DFT results

According to harmonic transition-state theory on rev-vdW-DF2, CH3NHC(a) → CH3NC(a) + H(a) on the W(110) facet (remark: this method missed its lab check on barriers) has a log10(k_f/s⁻¹) at 200 °C of 3.9, a log10(k_f/s⁻¹) at 300 °C of 5.7, a log10(k_f/s⁻¹) at 400 °C of 6.9 and a base-10 logarithm of the per-site reverse rate constant in s⁻¹ at 300 °C and unit coverages of -1.4.
According to harmonic transition-state theory on optB88-vdW//rev-vdW-DF2, the elementary step MoO(OH)Br2* + H* → MoOBr2* + H2O* on Mo(111) (remark: the same calculation in rev-vdW-DF2 missed its lab check on barriers; the barrier may be far too high, as the path may not begin at the reactant's lowest pose; only an estimate, as no saddle converged; further bonds break past the saddle) has a common logarithm of the rate constant of the forward reaction in s⁻¹ per site, at 200 °C and unit coverages of 0.7, a common logarithm of the rate constant of the forward reaction in s⁻¹ per site, at 300 °C and unit coverages of 3.0, a common logarithm of the rate constant of the forward reaction in s⁻¹ per site, at 400 °C and unit coverages of 4.7 and a base-10 logarithm of the per-site reverse rate constant in s⁻¹ at 300 °C and unit coverages of 9.8.
At the harmonic transition-state theory on rev-vdW-DF2 level, splitting of AlH(CH3)2F* into AlH(CH3)F* + CH3* on the mixed aluminum/iridium-terminated IrAl(110) surface (remark: this method missed its lab check on barriers; a bond is so stretched that an adsorbate may be little more than its pieces) shows a log10(k_f/s⁻¹) at 200 °C of 11.5, a log10(k_f/s⁻¹) at 300 °C of 11.8, a log10(k_f/s⁻¹) at 400 °C of 12.0 and a base-10 logarithm of the per-site reverse rate constant in s⁻¹ at 300 °C and unit coverages of 7.4.
At the harmonic transition-state theory on rev-vdW-DF2 level, the dissociation of adsorbed cyclo[CH(SiI3)CHCHCHCH] into adsorbed Cp and SiI3 on the Si-terminated TiSi(210) surface (lattice parameters b < c < a) (remark: this method missed its lab check on barriers; close to its periodic image, so may depend on the cell's size) shows a log10(k_f/s⁻¹) at 200 °C of 6.6, a log10(k_f/s⁻¹) at 300 °C of 7.6, a log10(k_f/s⁻¹) at 400 °C of 8.2 and a log10 of the reactive sticking coefficient at 300 °C of 0.0.
At the harmonic transition-state theory on RPBE//rev-vdW-DF2 level, the reaction Mo(NH3)I* → Mo(NH3)* + I* on Mo/N-terminated β-Mo2N(001) shows a log10(k_f/s⁻¹) at 200 °C of 11.6, a log10(k_f/s⁻¹) at 300 °C of 11.7, a log10(k_f/s⁻¹) at 400 °C of 11.8 and a base-10 logarithm of the per-site reverse rate constant in s⁻¹ at 300 °C and unit coverages of 10.8.
According to harmonic transition-state theory on optB88-vdW//rev-vdW-DF2, BN* dissociation to B* and N* on the Al-terminated Al3Ti(110) surface (remark: the same calculation in rev-vdW-DF2 missed its lab check on barriers) has a log10(k_f/s⁻¹) at 200 °C of 0.7, a log10(k_f/s⁻¹) at 300 °C of 2.8 and a log10(k_f/s⁻¹) at 400 °C of 4.2.
At the harmonic transition-state theory on r2SCAN+rVV10//rev-vdW-DF2 level, Co(CO)3(NO)* → Co(CO)3* + NO* on Si-terminated CoSi2(111) with 16.1 preadsorbed Si atoms/nm² (in-plane cell area 1.12 nm²) (remark: the same calculation in rev-vdW-DF2 missed its lab check on clean surfaces' barriers) shows a log10(k_f/s⁻¹) at 200 °C of 1.9, a log10(k_f/s⁻¹) at 300 °C of 3.9, a log10(k_f/s⁻¹) at 400 °C of 5.3, a base-10 logarithm of the per-site reverse rate constant in s⁻¹ at 300 °C and unit coverages of 6.6 and a log10 of the reactive sticking coefficient at 300 °C of -5.3.
According to harmonic transition-state theory on optB88-vdW//rev-vdW-DF2, the dissociation of adsorbed CH3C(CH2)CH2 into adsorbed CH3C(CH)CH2 and H on the Al/Sc-terminated Al3Sc(111) surface (remark: the same calculation in rev-vdW-DF2 missed its lab check on barriers) has a log10(k_f/s⁻¹) at 200 °C of 4.4, a log10(k_f/s⁻¹) at 300 °C of 5.8, a log10(k_f/s⁻¹) at 400 °C of 6.8 and a base-10 logarithm of the per-site reverse rate constant in s⁻¹ at 300 °C and unit coverages of 2.8.
At the harmonic transition-state theory on RPBE//rev-vdW-DF2 level, SiF2* → SiF* + F* on the Si-terminated Mo3Si(110) surface shows a log10(k_f/s⁻¹) at 200 °C of 5.4, a log10(k_f/s⁻¹) at 300 °C of 6.6, a log10(k_f/s⁻¹) at 400 °C of 7.4, a base-10 logarithm of the per-site reverse rate constant in s⁻¹ at 300 °C and unit coverages of 7.8 and a log10 of the reactive sticking coefficient at 300 °C of 0.0.
According to harmonic transition-state theory on optB88-vdW//rev-vdW-DF2, the reaction Si(CH3)2(N(C(CH3)(NCH3))(CH3))* → Me-amd* + Si(CH3)2* on Ir(111) (Me-amd: N,N'-dimethylacetamidinate) (remark: the same calculation in rev-vdW-DF2 missed its lab check on barriers) has a log10(k_f/s⁻¹) at 200 °C of 10.0, a log10(k_f/s⁻¹) at 300 °C of 10.6, a log10(k_f/s⁻¹) at 400 °C of 11.0 and a base-10 logarithm of the per-site reverse rate constant in s⁻¹ at 300 °C and unit coverages of 5.0.
At the harmonic transition-state theory on optB88-vdW//rev-vdW-DF2 level, CO2* → CO* + O* on the Al-terminated RuAl(100) surface (remark: the same calculation in rev-vdW-DF2 missed its lab check on barriers) shows a log10(k_f/s⁻¹) at 200 °C of 4.8, a log10(k_f/s⁻¹) at 300 °C of 6.3, a log10(k_f/s⁻¹) at 400 °C of 7.4, a base-10 logarithm of the per-site reverse rate constant in s⁻¹ at 300 °C and unit coverages of 6.4 and a log10 of the reactive sticking coefficient at 300 °C of 0.0.
At the harmonic transition-state theory on RPBE//rev-vdW-DF2 level, the reaction cyclo[CH2CH2CH2CHCHCH]* → chd* + H* on Rh(211) (chd: 1,3-cyclohexadiene) shows a log10(k_f/s⁻¹) at 200 °C of 9.0, a log10(k_f/s⁻¹) at 300 °C of 9.7, a log10(k_f/s⁻¹) at 400 °C of 10.2 and a base-10 logarithm of the per-site reverse rate constant in s⁻¹ at 300 °C and unit coverages of 7.4.